Computed values

VASP (PBEsol with hybrid band edges) gives CuBr–CuI alloy (30% CuI) doped with Li to 10^15 cm⁻³ and grown at 290 °C at anion share 1 a log10 of the free hole concentration p in cm⁻³ of 17.69 and a log10 of the compensating charge concentration in cm⁻³ of 18.69.

Our DFT code (r2SCAN) predicts that a crystal of SnO grown at anion share 1 and a temperature of 300 °C, with sodium doping of 10^16.3 per cm³ has a log10 of the free hole concentration p in cm⁻³ of 19.35, an E<sub>A</sub> − E<sub>V</sub> of 0.0606 eV and a supersaturation Δμ of -0.350 eV.

Our DFT code (r2SCAN) predicts that GaSb–AlSb alloy (40% AlSb) doped with Be to 10^19.65 cm⁻³ and grown at 520 °C at anion share 0.6 has a log10 of the free hole concentration p in cm⁻³ of 19.65, an E<sub>A</sub> − E<sub>V</sub> of 0.0177 eV, a log10 of the compensating charge concentration in cm⁻³ of 12.1, a log10 concentration at the solubility limit (at./cm³) of 19.97 and a supersaturation Δμ of -0.127 eV.

HSE06 defect energies in mass action predicts that 4H-SiC, doped with 10^18.3 cm⁻³ Al, grown at 1700 °C with anion share 1 has a log10 of the free hole concentration p in cm⁻³ of 17.26, a log10 of the compensating charge concentration in cm⁻³ of 12.62 and a supersaturation Δμ of -0.992 eV.

Our DFT code (r2SCAN) predicts that 4H-SiC, doped with 10^19 cm⁻³ Al, grown at 2000 °C with anion share 1 and 10^−1 bar of hydrogen, annealed at 1200 °C (remark: hydrogen from H2 or its compound with the anion, whichever gives it the lower chemical potential) has a log10 of the free hole concentration p in cm⁻³ of 18.25, an E<sub>A</sub> − E<sub>V</sub> of 0.160 eV and a supersaturation Δμ of -1.26 eV.

HSE (25% exact exchange in Si, 33% in Ge) defect energies with mass action gives Ge:Ga ([Ga] = 10^20.3 cm⁻³) grown at 700 °C a log10 of the free hole concentration p in cm⁻³ of 20.30.

Our DFT code (r2SCAN) gives 10^19.4 cm⁻³ Ga-doped Ge–50 at.% Si grown at a temperature of 750 °C a log10 of the free hole concentration p in cm⁻³ of 19.40 and a supersaturation Δμ of -0.472 eV.

Our DFT code (r2SCAN) gives a crystal of ZnTe grown at anion share 0.5 and a temperature of 1000 °C, with arsenic doping of 10^19.25 per cm³ a log10 of the free hole concentration p in cm⁻³ of 19.26, an E<sub>A</sub> − E<sub>V</sub> of 0.0447 eV, a log10 of the compensating charge concentration in cm⁻³ of 12.85 and a supersaturation Δμ of -0.524 eV.

Our DFT code (r2SCAN) predicts that a crystal of WSe<sub>2</sub> grown at anion share 0.55 and a temperature of 400 °C, with tantalum doping of 10^20.7 per cm³ has a log10 of the free hole concentration p in cm⁻³ of 20.70, an E<sub>A</sub> − E<sub>V</sub> of 0.0911 eV and a supersaturation Δμ of 0.159 eV.

Our DFT code (r2SCAN) predicts that Si:B ([B] = 10^18.78 cm⁻³) grown at 1200 °C has a log10 of the free hole concentration p in cm⁻³ of 18.78, a log10 concentration at the solubility limit (at./cm³) of 20.15 and a supersaturation Δμ of -0.495 eV.

VASP (PBEsol) predicts that a crystal of GaSe grown at anion share 1 and a temperature of 900 °C, with beryllium doping of 10^19 per cm³ has a log10 of the free hole concentration p in cm⁻³ of 18.37, an E<sub>A</sub> − E<sub>V</sub> of 0.115 eV, a log10 of the compensating charge concentration in cm⁻³ of 17.07 and a supersaturation Δμ of 0.176 eV.

VASP (PBEsol with hybrid band edges) predicts that a crystal of SnS grown at anion share 0.7 and a temperature of 300 °C, with potassium doping of 10^18.8 per cm³ has a log10 of the free hole concentration p in cm⁻³ of 18.80, an E<sub>A</sub> − E<sub>V</sub> of 0.00140 eV, a log10 of the compensating charge concentration in cm⁻³ of 12.54, a log10 concentration at the solubility limit (at./cm³) of 19.15 and a supersaturation Δμ of -0.0832 eV.

VASP (PBEsol with hybrid band edges) predicts that a crystal of BP with beryllium doping of 10^19.43 per cm³, thermally annealed at 575 °C following 900 °C growth at anion share 0 under hydrogen at 10^−3 bar has a log10 of the free hole concentration p in cm⁻³ of 19.29, an E<sub>A</sub> − E<sub>V</sub> of 0.0792 eV, a log10 of the compensating charge concentration in cm⁻³ of 18.4 and a supersaturation Δμ of 0.460 eV.

VASP (PBEsol with hybrid band edges) gives MoS<sub>2</sub>–WS<sub>2</sub> alloy (45% WS<sub>2</sub>) doped with Nb to 10^20.7 cm⁻³ and grown at 1100 °C at anion share 1 a log10 of the free hole concentration p in cm⁻³ of 20.70, an E<sub>A</sub> − E<sub>V</sub> of 0.181 eV, a log10 concentration at the solubility limit (at./cm³) of 20.45 and a supersaturation Δμ of 0.199 eV.

VASP (PBEsol) predicts that Si:Ga ([Ga] = 10^19 cm⁻³) grown at 1000 °C has a log10 of the free hole concentration p in cm⁻³ of 19.00, a log10 of the compensating charge concentration in cm⁻³ of 12.83 and a supersaturation Δμ of -0.311 eV.

HSE (33% exact exchange) defect energies in mass action predicts that a crystal of SnO grown at anion share 1 and a temperature of 300 °C, with thallium doping of 10^18.75 per cm³ has a log10 of the free hole concentration p in cm⁻³ of 18.63, a log10 of the compensating charge concentration in cm⁻³ of 12.2, a log10 concentration at the solubility limit (at./cm³) of 17.73 and a supersaturation Δμ of 0.173 eV.